Computed values

PBEsol ΔSCF on r2SCAN+rVV10 geometries gives a surface In atom (bonded to 5 O; 1.5 Å below the adsorbate-free surface's top heavy atom) beside the adsorbed product of the step O-GaEt2* + H2O → O-GaEt(OH)* + C2H6 (earlier: GaEt3 binds at O-H and loses Et as C2H6) on hydroxylated bixbyite In2O3(111), with 3.4 bridging OH per nm² (coverage 0.56 per nm²) (remark: its lab check passed, but had no case like this; the product may have lower forms) a core-level In 3d5/2 binding-energy shift (relative to the substrate's own line) of 0.49 eV.
r2SCAN ΔSCF on r2SCAN+rVV10 geometries gives a surface In atom (bonded to 2 P, and to O of the adsorbate; 0.6 Å below the adsorbate-free surface's top heavy atom) beside reacted RuO4 (split into O3Ru (on In and P) and O (on In and P)) on clean InP(110) slab (at a coverage of 0.68/nm²) (remark: its lab check passed, but had no case like this; other products may be lower) a core-level In 3d5/2 binding-energy shift (relative to the substrate's own line) of 0.84 eV, an initial-state part of the In 3d5/2 shift (relative to the substrate's own line) of 0.52 eV and a final-state (screening) part of the In 3d5/2 shift (relative to the substrate's own line) of 0.32 eV.